Simulation summary

Mg4OTe3 (R3m) | N12 (remark: doubtful: it includes the strain energy of another functional's geometry) | E_f -0.80 eV atom⁻¹
WAl (I4₁/amd) | DFT (PBEsol) | E_f -0.03 eV atom⁻¹